compound & symmetry & theory & remark & net magnetic moment [μB per atom] \\
\hline
TbBr3 & P63/mmc, #194 & r²SCAN+rVV10 & 4f moments left out & 0.0 \\
Zn2BaO3 & Cmc21, #36 & r²SCAN+rVV10 & - & 0.0 \\
Tl3TaS4 & I-43m & DFT-r2SCAN & - & 0.0 \\
AuLa4O4I3 & Amm2, #38 & r²SCAN+rVV10 & - & 0.0 \\